a-Si<sub>3</sub>N<sub>4</sub> with 4.3 NH<sub>2</sub>/nm² and 4.3 NH/nm², (2,4-dimethylpentadienyl)(ethylcyclopentadienyl)ruthenium adsorbed, 1.16 nm² cell by rev-vdW-DF2//r²SCAN+rVV10 (remark: not checked against measurements; one patch of a glass that a learned potential made; the slab has a lower form) -> molecular adsorption energy (negative if bound) -0.83 eV
amorphous Al<sub>2</sub>O<sub>3</sub> with 7.2 OH/nm², Mo(CO)6 adsorbed on a full inhibitor layer of ethanol (bound by EtOH + OH* → C2H5O* + H2O; 5.4 per nm²), 1.11 nm² cell by HSE06-D3(BJ)//r²SCAN+rVV10 (remark: not checked against measurements; one patch of a glass that a learned potential made; the slab has a lower form) -> molecular adsorption energy (negative if bound) -0.60 eV
bare Ru(0001) surface, MoO2Br2 adsorbed, 1.01 nm² cell by r²SCAN+rVV10 (remark: the adsorbed molecule has a nearly broken bond) -> molecular adsorption energy (negative if bound) -4.28 eV
amorphous SiO<sub>2</sub> with 4.1 OH/nm², MoO2Cl2 adsorbed on a full inhibitor layer of tris(dimethylamino)(methyl)silane (bound by SiMe(NMe2)3 + H* → SiC5H15N2* + C2H7N; 1.4 per nm²), less one molecule per cell,, 1.45 nm² cell by rev-vdW-DF2//r²SCAN+rVV10 (remark: not checked against measurements; one patch of a glass that a learned potential made; the slab has a lower form) -> molecular adsorption energy (negative if bound) -0.67 eV
bare W(110), HfCl4 adsorbed on a full inhibitor layer of 1,3-diisopropylimidazol-2-ylidene (bound by IiPr → C9H15N2* + ½ H2; 1.3 per nm²), 1.48 nm² cell by rev-vdW-DF2//r²SCAN+rVV10 (remark: not checked against measurements) -> molecular adsorption energy (negative if bound) -2.07 eV
bare Mo(110) surface, MoCl5 adsorbed on a full inhibitor layer of trimethoxy(propyl)silane (bound by Si(nPr)(OMe)3 → SiC5H13O2* + CH2O* + ½ H2; 2.0 per nm²), 1.54 nm² cell by rev-vdW-DF2//r²SCAN+rVV10 (remark: not checked against measurements; the adsorbed precursor is ionized, so this holds only at about one per cell) -> molecular adsorption energy (negative if bound) -1.77 eV
amorphous HfO<sub>2</sub> with 6.7 OH/nm², dichlorobis(cyclopentadienyl)hafnium adsorbed on a full inhibitor layer of (dimethylamino)trimethylsilane (bound by SiMe3(NMe2) + H* → SiC3H9* + C2H7N; 2.5 per nm²), 1.19 nm² cell by HSE06-D3(BJ)//r²SCAN+rVV10 (remark: not checked against measurements; one patch of a glass that a learned potential made) -> molecular adsorption energy (negative if bound) -0.95 eV
clean TiN(100), bis(ethylcyclopentadienyl)ruthenium adsorbed on a full inhibitor layer of hexamethyldisilazane (bound by SiMe3(NHSiMe3) → Si2C6H18N* + ½ H2; 1.7 per nm²), less one molecule per cell,, 1.78 nm² cell by r²SCAN+rVV10 (remark: not checked against measurements) -> molecular adsorption energy (negative if bound) -1.33 eV